Within optB88-vdW//rev-vdW-DF2, the reaction Ru(CH2CHCH2)2(cod)* → Ru(CH2CHCH2)(CH2CHCH)(cod)* + H* on Ru(0001) (cod: 1,5-cyclooctadiene) (remark: this method puts whole depositions too far uphill) is found to have a surface reaction energy ΔE, each adsorbate in its own cell of -2.20 eV.
Within r²SCAN+rVV10, the reaction Ru(tmm)(CO)3 → Ru(tmm)(CO)2* + CO (Ru(tmm)(CO)3 = tricarbonyl(trimethylenemethane)ruthenium) at a full inhibitor layer of trimethoxy(propyl)silane (bound by Si(nPr)(OMe)3 + H* → SiC5H13O2* + CH4O; 2.8 per nm²), less one molecule per cell, on amorphous SiO2 with 4.1 OH per nm² (1.45 nm² cell) (remark: not checked against measurements; one patch of a glass that a learned potential made; the slab has a lower form) is found to have a reaction energy before product desorption, relative to the separated reactants of 0.71 eV.
NH3(ads) → NH2(ads) + H(ads) on acetylacetonate-covered Ir(111) (1.9 ligands/nm²) (1.61 nm² cell, acac: acetylacetonate) was studied in RPBE//rev-vdW-DF2 (remark: not checked against measurements), where its surface reaction energy ΔE, each adsorbate in its own cell equals 0.40 eV.
the reaction Mo(CH2CHCH2)Cp(CO)* → Mo(CH2CHCH2)(CO)* + (Cp)* on Mo(110) was studied in RPBE//rev-vdW-DF2 (remark: this method puts whole depositions too far uphill), where its surface reaction energy ΔE, each adsorbate in its own cell equals -0.30 eV.